Calculated properties

La2MnPt4Si3 in P-4m2, No. 115 by r2SCAN → N(E_F) including spin-orbit coupling 0.47 per eV per atom, cohesive energy with SOC 5.65 eV atom⁻¹
PtSn4-type IrSn4 by r2SCAN → N(E_F) including spin-orbit coupling 0.35 per eV per atom
Sc6Ga5Sb in Cmmm, No. 65 by r2SCAN → N(E_F) including spin-orbit coupling 0.65 per eV per atom
Sr2Au3Al in Pmm2 by r2SCAN → N(E_F) including spin-orbit coupling 0.55 per eV per atom
Y2NiIrAl4 in Amm2, No. 38 by r2SCAN → N(E_F) including spin-orbit coupling 0.53 per eV per atom, cohesive energy with SOC 4.99 eV atom⁻¹
Zr2PtSi2 in C2/m, No. 12 by r2SCAN → N(E_F) including spin-orbit coupling 0.47 per eV per atom, cohesive energy with SOC 6.21 eV atom⁻¹
Pd3AuTe8 in C2/m, No. 12 by r2SCAN+rVV10 → N(E_F) including spin-orbit coupling 0.56 per eV per atom
MgPt2 in Pnma, No. 62 by r2SCAN → N(E_F) including spin-orbit coupling 0.45 per eV per atom, cohesive energy with SOC 4.67 eV atom⁻¹
ScNiPtAl in F-43m, No. 216 by r2SCAN → N(E_F) including spin-orbit coupling 0.32 per eV per atom, cohesive energy with SOC 5.25 eV atom⁻¹
PdPtF5 in C2/c, No. 15 by r2SCAN → N(E_F) including spin-orbit coupling 0.13 per eV per atom
Li2AuCd2 in C2/m by r2SCAN → N(E_F) including spin-orbit coupling 0.29 per eV per atom
Hf4Mn2In5 in P2/m, No. 10 by r2SCAN → N(E_F) including spin-orbit coupling 0.47 per eV per atom